Calculated properties

At the transition-state theory on optB88-vdW//r2SCAN+rVV10 (no better than guessing on published processes) level, the initial uptake of tetraisopropoxohafnium with no inhibitor on bare cubic TaN(100), distorted versus amorphous SiO2 with 4.1 OH per nm² (precursor pressure at the surface 10 Pa) (remark: r2SCAN+rVV10 missed its lab check on sticking probabilities; first steps on ideal surfaces, not a film's selectivity; one patch of a glass that a learned potential made; the slab has a lower form; this approach missed its lab check on selectivity; uptake on TaN(100) may be too high) shows a log10 of the uptake rate on TaN(100) over that on SiO2 (150 °C) of 0.0, a log10 of the uptake rate on TaN(100) over that on SiO2 (250 °C) of 0.0 and a log10 of the uptake rate on TaN(100) over that on SiO2 (350 °C) of 0.0.